P substituting for Si in atomic layer 1 of the interface between amorphous Ti$_{0.50}$Si$_{0.50}$ and Si (site 3, coordinated by 6 Ti and 2 Si, sample 11) by r2SCAN => ΔV on dopant incorporation 0.338 Å³, energy left over after taking out the dopant atom 0.00031 eV, absolute residual volume change after dopant removal 0.10 Å³
In substituting for Si in atomic layer 1 of the interface between amorphous Ti$_{0.50}$Si$_{0.50}$ and Si (site 3, coordinated by 4 Ti and 3 Si, sample 3) by r2SCAN => ΔV on dopant incorporation 9.66 Å³, energy left over after taking out the dopant atom 0.00063 eV, absolute residual volume change after dopant removal 0.10 Å³
B substituting for Si on the film side of the interface between Si and amorphous Ti$_{0.50}$Si$_{0.50}$ (sample 17, site 10, coordinated by 6 Ti and 1 Si) by r2SCAN => ΔV on dopant incorporation -7.74 Å³, energy left over after taking out the dopant atom 0.00042 eV, absolute residual volume change after dopant removal 0.062 Å³
As_Si impurity at film site 22 in wide sample 6 of the Si/a-Ti$_{0.50}$Si$_{0.50}$ interface (local coordination 5 Ti + 2 Si) by r2SCAN => ΔV on dopant incorporation 1.39 Å³, energy left over after taking out the dopant atom 0.00041 eV, absolute residual volume change after dopant removal 0.099 Å³
Ga for Si in plane 3 (site 1, with 1 Ge and 3 Si as neighbours) at a contact of amorphous Ti0.50(Si,Ge)0.50 on Si0.5Ge0.5, wide sample 3 by r2SCAN => ΔV on dopant incorporation 0.959 Å³, energy left over after taking out the dopant atom 0.00014 eV, absolute residual volume change after dopant removal 0.058 Å³
P-on-Ge defect in atomic layer 2 (site 1, next to 2 Ge and 2 Si atoms) of the Si$_{0.5}$Ge$_{0.5}$/amorphous Ti$_{0.50}$(Si,Ge)0.50 junction, sample 2 by r2SCAN => ΔV on dopant incorporation -1.24 Å³, energy left over after taking out the dopant atom 0.00013 eV, absolute residual volume change after dopant removal 0.038 Å³
Se for Si in plane 4 (site 2, with 3 Ge and 1 Si as neighbours) at a contact of amorphous Ti0.33(Si,Ge)0.67 on Si0.5Ge0.5, sample 4 by r2SCAN => ΔV on dopant incorporation 7.86 Å³, energy left over after taking out the dopant atom 0.00081 eV, absolute residual volume change after dopant removal 0.036 Å³
boron in place of silicon on the film side of the interface between amorphous Ti$_{0.50}$(Si,Ge)0.50 and the underlying Si$_{0.5}$Ge$_{0.5}$ (site 1, surrounded by 4 Ti and 3 Si, sample 4) by r2SCAN => ΔV on dopant incorporation 0.874 Å³, energy left over after taking out the dopant atom -0.00096 eV, absolute residual volume change after dopant removal 0.56 Å³